First-principles data

Compound	Space group	Case	Method	ΔE_sub [eV]
tetragonal Ti4NiCu	P4/mmm	point defect Mn_Ni, 1/4 substitution	MACE-MPA-0 (machine-learned potential)	0.51